Crystal; Symmetry; System; Method; Remark; Surface energy [J/m2]
orthorhombic LaYPt2 intermetallic; Amm2; (010) face, 5.7 Å thick layer; HSE06; doubtful: it includes the strain energy of another functional's geometry; 1.3
tetragonal CoPd2 intermetallic; I4/mmm; (001) face, 5.5 Å thick layer; MEAM (force field); -; 1.9
tetragonal Fe4Pd4Ni intermetallic; I4/mmm; (001) face, 3.6 Å thick layer; EAM (force field); -; 1.8
Mg5Pd4In4; I4/m; (110) surface, 8.6 Å film; HISS; doubtful: it includes the strain energy of another functional's geometry; 0.8
cubic LiNbIrAl intermetallic; F-43m; (110) face, 4.3 Å thick layer; vdW-DF-C09; doubtful: it includes the strain energy of another functional's geometry; 2.5
ReGaSi; P4/nmm; (110) surface, 11.2 Å film; HSE06; doubtful: it includes the strain energy of another functional's geometry; 2.4
FrKCl2; R-3m; (11-20) surface, 9.3 Å film; r2SCAN; -; 0.2
CaCo2Sn2; I4/mmm; (100) surface, 8.3 Å film; PBEsol; -; 1.1
orthorhombic BiSbSc2(100) slab; Pbcm; 8.3 Å thick layer; HISS; doubtful: it includes the strain energy of another functional's geometry; 0.9
monoclinic beryllium diphosphide (BeP2); P21/c; (100) face, 7.9 Å thick layer; HSE06; -; 0.8
orthorhombic magnesium cadmium selenide MgCd2Se3(010) slab; Imm2; 6.4 Å thick layer; r2SCAN; -; 0.4
monoclinic CoNi2Sn4 intermetallic; C2/m; (001) face, 10.0 Å thick layer; r2SCAN; -; 0.9
Co2Si; Pnma; (110) surface, 8.8 Å film; r2SCAN; -; 2.5
tetragonal Ru2CoAl2 intermetallic; I4/mmm; (001) face, 21.1 Å thick layer; HSE06; doubtful: it includes the strain energy of another functional's geometry; 1.3
orthorhombic indium bismuthide (InBi); Pmmn; (010) face, 11.3 Å thick layer; PBEsol; doubtful; 0.4
tetragonal BaLi2SiTe4(100) slab; I-42m; 11.2 Å thick layer; PBEsol; -; 0.3
LiInSe2; R-3m; (11-20) surface, 11.7 Å film; rev-vdW-DF2; doubtful: it includes the strain energy of another functional's geometry; 0.6
hexagonal La3Rh2AgIn3 intermetallic; P-62m; (10-10) face, 6.5 Å thick layer; r2SCAN+rVV10; -; 1.2
Sr2AuN; P21/m; (010) surface, 7.8 Å film; LDA; doubtful: it includes the strain energy of another functional's geometry; 0.6
tetragonal lanthanum tantalum nitride La3Ta2N6(101) slab; I4/mmm; 7.9 Å thick layer; r2SCAN; -; 1.3
monoclinic GaInS2Se(010) slab; Cm; 5.7 Å thick layer; PBEsol; -; 0.4
orthorhombic TiNbMoCo intermetallic; Imm2; (100) face, 11.1 Å thick layer; HSE06; doubtful: it includes the strain energy of another functional's geometry; 2.7
tetragonal Y4AgAl3 intermetallic; P4/mmm; (110) face, 5.0 Å thick layer; PET-MAD-S 1.6 (machine-learned potential); -; 1.2
tetragonal titanium vanadium germanide Ti4VGe3(101) slab; I4/mcm; 4.4 Å thick layer; LDA; doubtful: it includes the strain energy of another functional's geometry; 2.1